DFT results

At the HISS level, a 2D sheet of ZrS2Br2 [P-1] (4L) shows a CBM effective mass of 3.32 m0.

At the r2SCAN+D3(BJ) level, a 2D sheet of magnesium bismuth telluride MgBi2Te4 [R-3m] (2L) (remark: doubtful) shows a CBM effective mass of 0.12 m0.

At the DFT (LDA) level, ZnGa2Se3Te [C2] shows a CBM effective mass of 0.12 m0.

At the DFT (r2SCAN) level, the strontium aluminum arsenide Sr3Al2As4 [C2/m] shows a CBM effective mass of 0.34 m0.

According to DFT (r2SCAN), ordered Cs0.5K0.5TiO6I [C2] has a CBM effective mass of 0.88 m0.

According to hybrid DFT (HSE06), Cs4Na4Tl4BiSb3 [R3m] (remark: doubtful: the result may have an error that comes from the set-up or the analysis) has a CBM effective mass of 0.33 m0.

According to hybrid DFT (HSE06), the magnesium lead sulfide Mg2PbS3 [P-3m1] has a CBM effective mass of 0.39 m0.

At the DFT (r2SCAN) level, CsRbIn2O2 [Cm] shows a CBM effective mass of 0.46 m0.

At the r2SCAN+D3(BJ) level, Ga6Te3SeS2 [Cm] shows a CBM effective mass of 0.38 m0.

At the DFT (r2SCAN) level, InAl2Ga3PAs5 [Cm] shows a CBM effective mass of 0.08 m0.

According to PBEsol+D3(BJ), the barium gold nitride Ba2AuN [R3m] has a CBM effective mass of 0.22 m0.

According to DFT (r2SCAN), the yttrium scandium gallium oxide YScGa2O6 [P-3] has a CBM effective mass of 0.41 m0.